Computed values

| compound | symmetry | case | functional | remark | isotropic ³⁵Cl hyperfine coupling a [MHz] | axial ³⁵Cl hyperfine coupling b (A∥ = a + 2b) [MHz] |
|---|---|---|---|---|---|---|
| monoclinic ZrO2 | P21/c | Cl on O's site next to N on O's site, charge -1, spin 1/2, on the O site with 4 Zr at a mean 2.21 Å and the O site with 3 Zr at a mean 2.09 Å, about C1 symmetry, nucleus: Cl with 3 Zr at 2.42 to 2.63 Å, 2 O at 2.63 to 2.69 Å and 1 N at 2.70 Å, part of the defect, 2.42 Å from the atom with the most spin | DD-PBE0 on HSE06 geometries | the isotropic part lacks core polarization | -2.88 | -0.38 |